r²SCAN predicts that an Y–B defect pair (Y_Hf–B_Si) in tetragonal hafnium orthosilicate (space group I41/amd) (in the q = 0 charge state) has a Hf Bader charge (one atom, 5.2 Å from the defect center) of 2.71 e.